Si(111), with one H on each top Si atom, recoil ejection of SiH from the surface, kick 50° from the outward normal at a random open azimuth to the group SiH as a whole, which has 3 Si-Si bonds to the surface and whose Si lies 1.50 Å below the highest atom, 1.15 nm² cell at 0 K, one trajectory after a recoil of 10.3 eV
functional: r2SCAN molecular dynamics
kinetic energy of the SiH along the normal (at 117.46 fs): 0.43 eV
kinetic energy of the SiH along the normal (at 156.97 fs): 0.17 eV
kinetic energy of the SiH along the normal (at 212.06 fs): 0.08 eV